Calculated properties

At the HSE06 ΔSCF on r2SCAN geometries level, an O atom (neighbours Ga at 1.88 Å (which has 4 O), Ga at 1.91 Å (4 O), Zn at 2.06 Å (4 O), Zn at 2.40 Å (4 O); 2.29 Å from the defect) at an O vacancy (charge 0; the missing O was bonded to 1 In, 1 Ga and 1 Zn; nearest metals Zn at 2.2 Å, In at 2.2 Å, Ga at 2.6 Å, Zn at 3.2 Å and Zn at 3.3 Å) in a-InGaZnO₄ at a low density of 5.53 g/cm³ (remark: not checked against measurements; a learned potential made the glass; it may ionize in a larger cell) shows a ΔE_B(O 1s) with respect to the pristine-film O average of 1.27 eV. At the PBEsol ΔSCF on r2SCAN+rVV10 geometries level, an O atom (bonded to C, and to Ru of the surface) of intact adsorbed acetone on Ru(0001) with one hcp-bound O atom per four top-layer Ru atoms (2×2 periodicity) (at a coverage of 0.99/nm²) (remark: not checked against measurements) shows a core-level O 1s binding-energy shift (relative to O bonded to C in gaseous acetone, after adding the adsorbate-free surface's work function) of -0.59 eV. According to PBEsol ΔSCF on r2SCAN geometries, an added O atom (bonded to 1 Ti at 2.02 Å and 2 Hf at 2.08 to 2.09 Å; 2.0 Å into the amorphous HfO2 from the electrode's outer plane) at interstitial O (2.0 Å into the amorphous HfO2 from the electrode's outer plane) in a stack of TiN(001)/a-HfO₂/a-SiO₂/TiN(001) with 1.7 nm⁻² of excess O (remark: atoms' shifts narrowly missed their lab check; one small model of the interface; includes a wider rearrangement of the stack; atoms move off their sites; the shift's zero is unsure by a few tenths of an eV) has a ΔE_B(O 1s) relative to the mean E_B 3 to 5.5 Å from the metal in amorphous HfO₂ without the defect of -0.72 eV, an O 1s initial-state BE shift relative to the average for atoms between 3 and 5.5 Å from the metal in pristine amorphous HfO₂ of -0.38 eV and an O 1s core-level shift due to final-state effects, taking as reference the mean line 3 to 5.5 Å from the metal in the defect-free amorphous HfO₂ layer of -0.34 eV. According to PBEsol ΔSCF on HSE06 geometries, an O atom (bonded to 2 Si at 1.59 to 1.66 Å with an angle of 150°; 3.3 Å from the defect's centre; 1.0 Å into the amorphous SiO2 from the Si/SiO2 interface at the channel's upper face) at a Si dangling bond (backed by three Si) (charge -1; 0.3 Å into the Si from the Si/SiO2 interface at the channel's upper face) in a stack of Al-doped HfO₂/SiO₂ bilayer on the Si(001) substrate (remark: atoms' shifts narrowly missed their lab check; one small model of the interface) has a shift in the oxygen 1s binding energy from its average in the interior of the amorphous SiO₂ on the channel's upper face in the structure without the defect of -1.09 eV, an initial-state part of the O 1s shift (relative to the mean line inside the amorphous SiO2 on the channel's upper face without the defect) of -0.36 eV and a final-state (screening) part of the O 1s shift (relative to the mean line inside the amorphous SiO2 on the channel's upper face without the defect) of -0.73 eV. At the PBEsol ΔSCF on r2SCAN geometries level, N on O's site next to a vacancy of O in alpha-quartz SiO2 in P3221 (charge -1, atom: O with 2 Si at 1.61 to 1.67 Å, 2.5 Å from the defect) (remark: such values missed their lab check) shows an O 1s core-level shift relative to the perfect crystal of -1.65 eV. At the r2SCAN ΔSCF level, an O atom (neighbours Ga at 1.83 Å (which has 4 O), Zn at 1.99 Å (4 O), Zn at 2.08 Å (5 O), Ga at 2.21 Å (5 O)) in amorphous phase of In-Ga-Zn-O with 1:3:6 cation stoichiometry (defect-free quenched configuration #2) (remark: not checked against measurements; a learned potential made the glass) shows a ΔE_B(O 1s) with respect to the pristine-film O average of 0.11 eV. According to r2SCAN ΔSCF on HSE06 geometries, an O atom (bonded to 1 H at 0.99 Å and 2 Si at 1.74 to 1.88 Å; bonded to the added H; 1.0 Å into the amorphous SiO2 from the interface) at interstitial H (charge +1; 1.3 Å into the amorphous SiO2 from the interface) in a stack of SiO₂/Si(110) stack (remark: atoms' shifts narrowly missed their lab check; one small model of the interface) has an O 1s XPS peak shift toward higher binding energy from the average position inside the amorphous SiO₂ before the defect is introduced of 2.09 eV. According to HSE06 ΔSCF, an O atom (bonded to 1 Si at 1.69 Å and 2 Hf at 2.06 to 2.15 Å; 1.9 Å from the defect's centre; 0.2 Å into the monoclinic HfO2 from the interface) at an O vacancy (charge 0; 0.2 Å into the monoclinic HfO2 from the interface) in a stack of HfO₂ (monoclinic, (001) orientation) on SiO₂ (amorphous) (remark: atoms' shifts narrowly missed their lab check; one small model of the interface) has an O 1s binding energy shift with respect to the same atom without the defect of -0.16 eV. At the RPBE ΔSCF on r2SCAN+rVV10 geometries level, an O atom (in C5CrO5; bonded to Cr, and to 2 Al and Ni of the surface) of reacted Cr(CO)6 (split into C5CrO5 (on Al and Ni) and CO (on Ni)) on bare NiAl(110) (coverage 1.08 per nm²) (remark: not checked against measurements; other products may be lower) shows an O 1s binding energy shift relative to O bonded to C in gas-phase Cr(CO)₆ (work function of the adsorbate-free surface added) of -5.01 eV. According to r2SCAN ΔSCF, an O atom (neighbours Ga at 1.84 Å (which has 4 O), Ga at 1.92 Å (4 O), Zn at 1.97 Å (4 O), Zn at 2.42 Å (5 O)) in gallium zinc oxide (amorphous, 1 Ga per 2 Zn) (defect-free quenched configuration #1) (remark: not checked against measurements; a learned potential made the glass) has a ΔE_B(O 1s) with respect to the pristine-film O average of 0.33 eV. According to PBEsol ΔSCF on HSE06 geometries, an O atom (bonded to 2 Si at 1.63 Å with an angle of 130°; 0.1 Å into the amorphous Hf0.5Zr0.5O2 from the interface) in a stack of a-Hf₀.₅Zr₀.₅O₂ on a-SiO₂ (remark: atoms' shifts narrowly missed their lab check; one small model of the interface) has an O 1s core-level shift with respect to the mean binding energy in the a-Hf₀.₅Zr₀.₅O₂ interior of 1.50 eV, an initial-state O 1s CLS (vs. a-Hf₀.₅Zr₀.₅O₂ interior average) of 0.13 eV and an O 1s final-state shift vs. the mean BE inside the a-Hf₀.₅Zr₀.₅O₂ layer of 1.37 eV. According to r2SCAN ΔSCF on r2SCAN+rVV10 geometries, an O atom (in ClMoO2; bonded to Mo, and to Ti of the surface) of the adsorbed product of the step MoO2Cl2 → MoO2Cl* + Cl* on clean rutile TiO₂(110) (at a coverage of 0.87/nm²) (remark: not checked against measurements; the product may have lower forms) has an O 1s XPS chemical shift referenced to the O atom bonded to Mo in the free MoO₂Cl₂ molecule of -2.13 eV, an initial-state O 1s chemical shift referenced to Mo-bonded O in the free MoO₂Cl₂ molecule of -0.20 eV and an O 1s BE shift due to final-state effects, referenced to O bound to Mo in MoO₂Cl₂ vapor of -1.93 eV. At the LAK ΔSCF on r2SCAN geometries level, an O atom (neighbours Ga at 1.84 Å (which has 4 O), Zn at 1.96 Å (4 O), In at 2.01 Å (5 O); 2.9 Å from the defect) at an O vacancy holding one H (charge +1; as H on metal; the missing O was bonded to 2 In and 2 Zn; nearest metals Zn at 1.7 Å, In at 2.5 Å, In at 2.7 Å, Zn at 2.8 Å and Ga at 3.1 Å) in amorphous phase of In-Ga-Zn-O with 5:1:3 cation stoichiometry (remark: not checked against measurements; a learned potential made the glass; includes a lasting rearrangement of the glass; without the cell's charged background, about 0.2 eV higher per unit of positive charge) shows a ΔE_B(O 1s) with respect to the pristine-film O average of -0.04 eV. At the r2SCAN ΔSCF on HSE06 geometries level, an O atom (bonded to 2 Zr at 1.97 to 2.00 Å with an angle of 144°; 6.2 Å from the defect's centre; 5.1 Å into the amorphous ZrO2 from the interface) at an O vacancy (charge 0; 1.7 Å into the amorphous ZrO2 from the interface) in a stack of a-ZrO₂ on a-Al₂O₃ (remark: atoms' shifts narrowly missed their lab check; one small model of the interface) shows an O 1s binding energy shift with respect to the same atom without the defect of 0.00 eV. According to HSE06 ΔSCF on r2SCAN geometries, an O atom (neighbours Ga at 1.84 Å (which has 4 O), Zn at 1.98 Å (4 O), Zn at 2.05 Å (3 O), Zn at 2.08 Å (4 O); 2.99 Å from the defect) at an O vacancy holding two H (charge 0; as two H on metals; the missing O was bonded to 1 In, 1 Ga and 2 Zn; nearest metals Zn at 2.0 Å, Zn at 2.0 Å, Ga at 2.5 Å, In at 2.8 Å and Zn at 3.1 Å) in amorphous phase of In-Ga-Zn-O with 2:1:2 cation stoichiometry (remark: not checked against measurements; a learned potential made the glass; includes a lasting rearrangement of the glass) has a ΔE_B(O 1s) with respect to the pristine-film O average of 0.75 eV. At the HSE06 ΔSCF level, an O atom (bonded to 2 Si at 1.63 to 1.64 Å with an angle of 125°; 3.0 Å from the defect's centre; 2.8 Å into the amorphous SiO2 from the interface) at a Si dangling bond (backed by three C) with added F (charge 0; 0.3 Å into the amorphous SiO2 from the interface) in a stack of SiO2 on 4H-SiC(1-100) (remark: atoms' shifts narrowly missed their lab check; one small model of the interface) shows an O 1s XPS peak shift toward higher binding energy from the average position inside the amorphous SiO₂ before the defect is introduced of -0.35 eV. According to PBEsol ΔSCF on r2SCAN+rVV10 geometries, an O atom (bonded to C, and to Ga of the surface; accepting an H bond from O) of intact adsorbed acetylacetone (enol) on bare GaAs(110) (coverage 0.74 per nm²) (remark: not checked against measurements; less sure, as electrons probably drifted into a level that the hole pulls down) has an O 1s binding energy minus that of O bonded to C in gaseous acetylacetone of 0.21 eV. At the LAK ΔSCF on r2SCAN geometries level, an O atom (of a hydroxyl; neighbours Zn at 2.10 Å (which has 4 O), In at 2.17 Å (5 O), In at 2.27 Å (5 O); H at 1.012 Å; 1.01 Å from the defect) at an O vacancy holding two H (charge +2; as one H on metal and a hydroxyl; the missing O was bonded to 3 In and 1 Zn; nearest metals Zn at 1.9 Å, In at 2.1 Å, In at 2.2 Å, In at 2.4 Å and In at 3.6 Å) in amorphous phase of In-Ga-Zn-O with 4:1:1 cation stoichiometry (remark: a learned potential made the glass; without the cell's charged background, about 0.2 eV higher per unit of positive charge) shows a ΔE_B(O 1s) with respect to the pristine-film O average of 1.38 eV. According to PBEsol ΔSCF on r2SCAN geometries, the F–Ga complex (F_{O}–Ga_{Al}) in sapphire (alumina) (charge +1, atom: O with 3 Al at 1.88 to 1.98 Å and 1 Ga at 1.89 Å, 1.9 Å from the defect) (remark: such values missed their lab check) has an O 1s core-level shift relative to the perfect crystal of 0.64 eV. According to HSE06 ΔSCF on r2SCAN geometries, an O atom (neighbours Zn at 1.95 Å (which has 5 O), Zn at 1.98 Å (4 O), Zn at 2.07 Å (5 O), In at 2.24 Å (6 O)) in amorphous In-Zn oxide (In:Zn = 1:1) (defect-free, quenched sample 2) (remark: not checked against measurements; a learned potential made the glass) has a ΔE_B(O 1s) with respect to the pristine-film O average of -0.36 eV. At the HSE06 ΔSCF on r2SCAN geometries level, an O atom (of a hydroxyl; neighbours Ga at 1.93 Å (which has 4 O), Zn at 2.12 Å (4 O), Zn at 2.37 Å (3 O); H at 0.979 Å; 0.98 Å from the defect) at interstitial H (charge -1; as a hydroxyl; nearest metals Zn at 2.3 Å, Zn at 2.4 Å, Ga at 2.5 Å, Zn at 2.5 Å and Zn at 2.6 Å) in gallium zinc oxide (amorphous, 1 Ga per 5 Zn) (remark: a learned potential made the glass; it may ionize in a larger cell; metals trap two of the electrons, and in HSE06 such forms are almost never as stable as charge +1; includes a lasting rearrangement of the glass; without the cell's charged background, about 0.2 eV higher per unit of positive charge) shows a ΔE_B(O 1s) with respect to the pristine-film O average of 1.37 eV. At the HSE06 ΔSCF on r2SCAN+rVV10 geometries level, an O atom (bonded to N, and to Hf of the surface) of intact adsorbed N2O on hydroxylated monoclinic HfO2(-111), with 2.3 terminal OH and 2.3 bridging OH per nm² (coverage 0.76 per nm²) (remark: not checked against measurements; less sure, as electrons probably drifted into a level that the hole pulls down) shows an O 1s XPS chemical shift referenced to the O atom bonded to N in the free N₂O molecule of -0.97 eV. At the PBEsol ΔSCF on HSE06 geometries level, an O atom (bonded to 4 Al at 1.80 to 2.08 Å; 4.2 Å from the defect's centre; 4.2 Å into the amorphous Al2O3 from the interface) at an O vacancy (charge +2; 3.3 Å into the amorphous Al2O3 from the interface) in a stack of Al₂O₃/In₀.₅Ga₀.₅As(001) stack (cation-terminated substrate) (remark: atoms' shifts narrowly missed their lab check; one small model of the interface; the alloy is an ordered stand-in) shows an O 1s XPS peak shift toward higher binding energy from the average position inside the amorphous Al₂O₃ before the defect is introduced of 1.41 eV, an initial-state O 1s CLS vs. the mean line of the defect-free a-Al₂O₃ interior of 1.54 eV and an O 1s CLS, screening part (ref. mean line inside defect-free a-Al₂O₃) of -0.13 eV. According to PBEsol ΔSCF on r2SCAN+rVV10 geometries, an O atom (in C6H15O3Si; bonded to C and Si; one of 3 alike) of the adsorbed product of the step Si-H* + Si(OEt)4 → Si-Si(OEt)3* + EtOH on Si(100)-(2×1), with one H on each dimer atom (coverage 0.85 per nm²) (remark: not checked against measurements; the product may have lower forms) has an O 1s core-electron binding energy shift (ΔCEBE) relative to O bonded to C and Si in the free TEOS molecule of -1.04 eV. At the r2SCAN ΔSCF level, an O atom (of a hydroxyl; neighbours In at 2.11 Å (which has 5 O), In at 2.25 Å (6 O); H at 0.980 Å; 0.98 Å from the defect) at interstitial H (charge -1; as a hydroxyl; nearest metals In at 2.5 Å, Zn at 2.7 Å, In at 2.8 Å, In at 2.8 Å and In at 3.1 Å) in amorphous In-Ga-Zn oxide (In:Ga:Zn = 2:1:3) (remark: a learned potential made the glass; it may ionize in a larger cell; metals trap two of the electrons, and in HSE06 such forms are almost never as stable as charge +1; includes a lasting rearrangement of the glass; without the cell's charged background, about 0.2 eV higher per unit of positive charge) shows a ΔE_B(O 1s) with respect to the pristine-film O average of 0.93 eV. At the r2SCAN ΔSCF level, Hf on the Y site (Hf_{Y}) in cubic yttrium oxide (charge +1, on the Y site with 6 O at 2.25 to 2.33 Å, atom: O with 1 Hf at 2.09 Å and 3 Y at 2.32 to 2.39 Å, 2.1 Å from the defect) (remark: such values missed their lab check) shows an O 1s core-level shift relative to the perfect crystal of 0.62 eV, an O 1s initial-state CLS vs. defect-free bulk of 0.64 eV and a final-state term of the O 1s CLS (referenced to the defect-free bulk) of -0.02 eV. At the PBEsol ΔSCF on HSE06 geometries level, an O atom (bonded to 2 Hf at 2.04 to 2.17 Å and 1 In at 2.32 Å; 0.3 Å into the amorphous In2O3 from the interface) in a stack of a-HfO₂ on a-In₂O₃ (remark: atoms' shifts narrowly missed their lab check; one small model of the interface) shows an O 1s core-level shift with respect to the mean binding energy in the a-In₂O₃ interior of -0.20 eV, an initial-state O 1s CLS (vs. a-In₂O₃ interior average) of -0.35 eV and an O 1s final-state shift vs. the mean BE inside the a-In₂O₃ layer of 0.15 eV. According to HSE06 ΔSCF on r2SCAN geometries, interstitial H next to interstitial H in β-Ga2O3 in C2/m (charge 0, atom: O with 3 Ga at 1.83 to 1.94 Å, 1.9 Å from the defect) (remark: such values missed their lab check) has an O 1s core-level shift relative to the same site in the perfect crystal of -0.11 eV and an O 1s BE shift referenced to the mean over O sites in the pristine host of -0.34 eV. At the HSE06 ΔSCF level, an O atom (bonded to 1 H at 0.98 Å, 1 Ga at 1.88 Å and 1 Zn at 2.02 Å; bonded to the added H; 2.2 Å into the amorphous InGaZnO4 from the interface) at Si on Ga's site with added H (charge +2; 2.2 Å into the amorphous InGaZnO4 from the interface) in a stack of a-Al₂O₃ on a-InGaZnO₄ (remark: atoms' shifts narrowly missed their lab check; one small model of the interface; includes a wider rearrangement of the stack) shows an O 1s XPS peak shift toward higher binding energy from the average position inside the amorphous InGaZnO₄ before the defect is introduced of 1.81 eV. At the HSE06 ΔSCF on r2SCAN geometries level, Si on the La site (Si_{La}) in hexagonal lanthanum oxide (charge +1, atom: O with 1 Si at 1.68 Å and 3 La at 2.41 to 2.42 Å, 1.7 Å from the defect) (remark: such values missed their lab check) shows an O 1s core-level shift relative to the same site in the perfect crystal of 1.50 eV and an O 1s BE shift referenced to the mean over O sites in the pristine host of 1.63 eV. According to HSE06 ΔSCF on r2SCAN geometries, an O atom (of a hydroxyl; neighbours Ga at 1.85 Å (which has 4 O), In at 2.11 Å (6 O); H at 1.003 Å; 1.0 Å from the defect) at interstitial H (charge +1; as a hydroxyl; nearest metals Ga at 2.5 Å, Ga at 2.5 Å, In at 2.6 Å, Ga at 2.9 Å and Ga at 3.3 Å) in amorphous phase of In-Ga-Zn-O with 1:2:1 cation stoichiometry (remark: a learned potential made the glass; without the cell's charged background, about 0.2 eV higher per unit of positive charge) has a ΔE_B(O 1s) with respect to the pristine-film O average of 1.00 eV. At the PBEsol ΔSCF on r2SCAN geometries level, an O atom (bonded to 2 W at 2.03 to 2.17 Å and 2 Zr at 2.13 to 2.20 Å; 2.4 Å from the defect's centre; 1.5 Å outside the electrode's outer plane that the polarization points towards) at interstitial H (0.4 Å outside the electrode's outer plane that the polarization points towards) in a stack of metal–insulator–metal stack of o-Hf₀.₅Zr₀.₅O₂ and two W(001) contacts, enriched in oxygen by 6.0 atoms per nm² (remark: atoms' shifts narrowly missed their lab check; one small model of the interface; the stack has a lower, rebuilt form; the shift's zero is unsure by a few tenths of an eV) shows a core-level O 1s binding-energy shift (relative to the mean line 3 to 5.5 Å from the metal in the orthorhombic Hf0.5Zr0.5O2 without the defect) of 0.25 eV, an initial-state part of the O 1s shift (relative to the mean line 3 to 5.5 Å from the metal in the orthorhombic Hf0.5Zr0.5O2 without the defect) of 0.77 eV and a final-state (screening) part of the O 1s shift (relative to the mean line 3 to 5.5 Å from the metal in the orthorhombic Hf0.5Zr0.5O2 without the defect) of -0.52 eV.